| crystal | space group | case | method | remark | ⁹¹Zr isotropic hyperfine coupling constant [MHz] |
|---|---|---|---|---|---|
| monoclinic ZrO2 | P21/c | Sc on Zr's site next to a vacancy of O, charge 0, spin 1/2, on the O site with 3 Zr at a mean 2.09 Å, about C1 symmetry, nucleus: Zr with 6 O at 2.04 to 2.26 Å, 3.45 Å from the atom with the most spin | DD-PBE0 on HSE06 geometries | hardly checked against measurements for such a metal; much of the isotropic part may be the PAW potential's error; the isotropic part is numerically unsure by about 3 MHz; the orbital term is left out, and may be large; the isotropic part lacks core polarization | -37.4 |
| hafnium zirconium oxide (HfZrO4) | Pc | Ga-vacancy pair (Ga_Hf–V_O), polar orthorhombic phase, Hf and Zr in alternate (001) planes, charge -2, spin 1/2, on the O site with 2 Hf and 1 Zr at a mean 2.11 Å, about C1 symmetry, nucleus: Zr with 7 O at 2.05 to 2.30 Å, with the most spin | r2SCAN on HSE06 geometries | hardly checked against measurements for such a metal; much of the isotropic part may be the PAW potential's error; the isotropic part is numerically unsure by about 3 MHz; the orbital term is left out, and may be large; the isotropic part lacks core polarization; in a test radical the isotropic part was over 25% off the all-electron value | 24.7 |